Computed values

- 1T-palladium diselenide, two-dimensional structure, layer number N = 1: r²SCAN+D3(BJ) energy of cleavage 0.57 J m-2
- stibnite Sb2S3 [Pnma], sheet, 2 layers: DFT-LDA energy of cleavage 0.55 J m-2
- γ-indium(II) selenide, two-dimensional structure, 2-layer-thick film: r²SCAN+D3(BJ) energy of cleavage 0.26 J m-2
- VPtSe4 [C2/m, No. 12], two-dimensional structure, layer number N = 1: rVV10 energy of cleavage 0.48 J m-2
- CaZnAsCl [R-3m, No. 166], two-dimensional structure, 2-layer-thick film: DFT-LDA energy of cleavage 0.25 J m-2
- InGa2Te3 [Cm, No. 8], two-dimensional structure, layer number N = 1: PET-OMat-S+D3(BJ) (machine-learned potential) energy of cleavage 0.30 J m-2
- WMo2S3Te3 [Cm, No. 8], two-dimensional structure, layer number N = 1: rVV10 energy of cleavage 0.54 J m-2
- Zr2VTe6 [C2/m, No. 12], two-dimensional structure, layer number N = 1: rVV10 energy of cleavage 0.45 J m-2
- Hf2SnS6 [P-31m, No. 162], two-dimensional structure, layer number N = 1: r²SCAN+D3(BJ) energy of cleavage 0.30 J m-2
- AlSCl [P3m1], sheet, 1 layer: vdW-DF-C09 energy of cleavage 0.37 J m-2
- Sb4STe5 [Cm, No. 8], two-dimensional structure, 3-layer-thick film: HSE06+D3 energy of cleavage 0.26 J m-2
- NaH3O2 [Pbca], sheet, 1 layer: r²SCAN+D3(BJ) energy of cleavage 0.41 J m-2
- 4Hb-tantalum disulphide, two-dimensional structure, 3-layer-thick film: r²SCAN+D3(BJ) energy of cleavage 0.59 J m-2
- BaPbI [R-3m, No. 166], two-dimensional structure, 2-layer-thick film: SevenNet-l3i5+D3(BJ) (machine-learned potential) energy of cleavage 0.17 J m-2
- Hf3S2SeTe3 [Cm, No. 8], two-dimensional structure, layer number N = 1: rVV10 energy of cleavage 0.36 J m-2
- Mn2CoO6 [P-31m, No. 162], two-dimensional structure, 2-layer-thick film: r²SCAN+D3(BJ) energy of cleavage 0.31 J m-2
- silicon monotelluride [P-3m1, No. 164], two-dimensional structure, 4-layer-thick film: r²SCAN+rVV10 (remark: doubtful) energy of cleavage 0.29 J m-2
- Hf3ZrS8 [R-3m, No. 166], two-dimensional structure, layer number N = 1: DFT-LDA energy of cleavage 0.20 J m-2
- Bi5SbSe2Te7 [Cm, No. 8], two-dimensional structure, 2-layer-thick film: rVV10 energy of cleavage 0.42 J m-2
- mercury dibromide [P-3m1, No. 164], two-dimensional structure, 4-layer-thick film: HSE06+D3 energy of cleavage 0.16 J m-2
- Hf2TiSe6 [P-31m, No. 162], two-dimensional structure, 4-layer-thick film: rVV10 energy of cleavage 0.42 J m-2
- GaAl2Te3 [C2/m, No. 12], two-dimensional structure, layer number N = 1: PBEsol+D3(BJ) energy of cleavage 0.49 J m-2
- orthorhombic thallium monobromide, two-dimensional structure, layer number N = 1: rev-vdW-DF2 energy of cleavage 0.30 J m-2
- MnPd2O6 [P-31m, No. 162], two-dimensional structure, 2-layer-thick film: rVV10 energy of cleavage 0.48 J m-2